{"compound": "F/a-Al2O3 at 7.2 F atoms nm⁻²", "system": "surface Al atom (bonded to F and 2 O, and to C of the adsorbate; 1.1 Å below the adsorbate-free surface's top heavy atom) beside reacted CF2 (split into CF (on Al and O) and F (on Al)), surface concentration Γ = 0.90 nm⁻²", "method": "r²SCAN+rVV10", "remark": "one small patch, and a learned potential made the glass; the surface is metastable, as it has a lower form; other products may be lower", "bond distance R(Al–F) [Å]": 1.64, "shortest Al-O bond distance [Å]": 1.74, "longest Al–O bond length [Å]": 1.83, "bond length between surface Al and adsorbate C [Å]": 2.05}